Simulation summary

According to r2SCAN meta-GGA, Pt2PdSn in #123 has a total magnetic moment per atom of 0.00 Bohr magnetons per atom.
According to r2SCAN+rVV10, Li7MgBi in #156 has a total magnetic moment per atom of 0.00 Bohr magnetons per atom.
According to r2SCAN meta-GGA, KCa14B5N15 in #83 (remark: the magnetic order is undecided) has a total magnetic moment per atom of 0.03 Bohr magnetons per atom.
According to r2SCAN meta-GGA, BeAl4B2O10 in #14 has a total magnetic moment per atom of 0.00 Bohr magnetons per atom.
At the r2SCAN+rVV10 level, In2SiF6 in #225 shows a total magnetic moment per atom of 0.00 Bohr magnetons per atom.
According to r2SCAN meta-GGA, K3W3O10 in #63 has a total magnetic moment per atom of 0.00 Bohr magnetons per atom.
At the r2SCAN0 level, Sr3Y8CuF32 in #8 (remark: the magnetic order is undecided) shows a total magnetic moment per atom of 0.02 Bohr magnetons per atom.
According to r2SCAN meta-GGA, Hf2GeN4 in #227 has a total magnetic moment per atom of 0.00 Bohr magnetons per atom.